DFT results

Compound; Symmetry; System; Method; Remark; Result
Ta₂RhPd; P4/mmm; -; GGA-PBEsol; -; "elastic constant C13 175.2 GPa; elastic constant C33 392.4 GPa; elastic constant C44 127.5 GPa; Drude plasma energy (mean over directions) 6.321 eV; Drude plasma energy (in the basal plane) 6.444 eV; Drude plasma energy (along c) 6.069 eV"
Ti₄Pt; R-3m; -; PET-MAD-S 1.6 (machine-learned potential); -; "elastic constant C44 44.78 GPa; Poisson's ratio (Hill average) 0.323; longitudinal speed of sound in a polycrystal 4.894 km/s; transverse speed of sound in a polycrystal 2.501 km/s; elastic Debye temperature 329.3 K"
Cd₂ZnSeTe₂; I-4m2; -; GGA-PBEsol; -; lowest optical phonon at the zone centre (negative if imaginary) 39.48 cm⁻¹
scheelite-type ScVO₄; I4₁/a; (001) in-plane biaxial strain of +1.5%; r2SCAN+D3(BJ); -; static dielectric constant 23.3
CaSc2TiO6; R3; -; MACE-MPA-0 (machine-learned potential); -; "shear modulus (Hill average) 68.35 GPa; Young's modulus (Hill average) 177.5 GPa; elastic constant C11 261.1 GPa; elastic constant C12 123.1 GPa; elastic constant C13 83.55 GPa; elastic constant C33 228.5 GPa"
Sc₃CoCu₂; P2/m; -; HSE06; -; volume 17.2 Å³/atom
Al3P2As; P3m1; +1.5% uniaxial strain along [1-100], other dimensions held; r2SCANh; -; theoretical smallest direct gap 3.321 eV
YVIr₂Al; I-4m2; -; AM05; -; volume 17.5 Å³/atom
Co₄Nb₃V; I4/mmm; -; RPA@r2SCAN; -; energy of mixing from CoV and CoNb in the P4/mmm structure 19.51 meV/atom
ScAl₂GaN₄; Pmm2; -; GGA-PBEsol; -; "lowest optical phonon at the zone centre (negative if imaginary) 149.3 cm⁻¹; mean electronic relative permittivity 5.663; long-wavelength refractive index (mean over directions) 2.380"
Y4Au3Cd; P4/mmm; -; GGA-PBEsol; -; formation energy -0.75 eV/atom
Sr2Cr2OSe2F2; I4/mmm; at 12 GPa; HSE06; -; net magnetic moment 0.89 μB/atom
WPt3; I4/mmm; -; GGA-PBEsol; -; "resistivity from phonons at 300 K (in the basal plane) 14.69 μΩ cm; resistivity from phonons at 300 K (along c) 24.97 μΩ cm; electron-phonon coupling constant λ 0.360; electrons' mean free path at 300 K 6.142 nm"
FeNiPd₇; Fmm2; -; PBEsol+DMFT; -; "largest lasting moment of a d shell in the paramagnet 3.060 μB; largest instantaneous moment of a d shell 3.162 μB"
SrNa2SiTe4; I-42m; -; TASK; -; mean electron effective mass 0.42 m_e
CaS₂; C2/c; -; r²SCAN; -; volume 22.3 Å³/atom
Hf₂AlSi₂; Immm; -; WC; doubtful: it includes the strain energy of another functional's geometry; formation energy -0.68 eV/atom
BaSrNBr; R3m; -; vdW-DF2; -; formation energy -1.53 eV/atom
In₅N₂As₃; R3m; P = 3 GPa; HSE03; -; volume 22.0 Å³/atom
YVOSe₂; C2/m; P = 10 GPa; r²SCAN; without LO-TO splitting; highest zone-center phonon frequency 544 cm-1
SrAuSn₂Si; I4mm; -; GGA-PBEsol; -; formation energy -0.46 eV/atom
NbSbO₅; P4/n; -; GGA-PBEsol; -; bulk modulus 50 GPa
TiAg₂In; F-43m; at the lattice parameters of ZrAg₂In; r²SCAN; -; phonon-limited resistivity at 300 K 58.7 μΩ cm
SrAu3; R-3m; -; GGA-PBEsol; -; "elastic constant C13 28.88 GPa; elastic constant C33 67.48 GPa; elastic constant C44 17.35 GPa; Drude plasma energy (mean over directions) 5.299 eV; Drude plasma energy (in the basal plane) 6.057 eV; Drude plasma energy (along c) 3.296 eV"
Ba2Al4Si3Ge; P-4m2; -; GGA-PBEsol; without LO-TO splitting; highest zone-center phonon frequency 342 cm-1
Ba3MgTa2O9; P-3m1; -; HSE06; -; theoretical smallest direct gap 5.110 eV
Mg2CdSe2Te; Cmc21; -; r2SCAN+D4; -; theoretical smallest direct gap 2.498 eV
Cu₃InSb; P-6m2; -; GGA-PBEsol; -; lowest optical phonon at the zone centre (negative if imaginary) 15.81 cm⁻¹
TaRe₃; P4/nmm; -; SevenNet-0 (machine-learned potential); -; bulk modulus 307 GPa
BeCdSnSiP₄; I-4; -; r²SCAN; -; "lowest optical phonon at the zone centre (negative if imaginary) 95.39 cm⁻¹; mean electronic relative permittivity 9.799; long-wavelength refractive index (mean over directions) 3.130"
BaZnGa₂Mg; I-4m2; -; GGA-PBEsol; -; formation energy -0.34 eV/atom
NiIr2; P-3m1; -; HSE06; -; net magnetic moment 0.35 μB/atom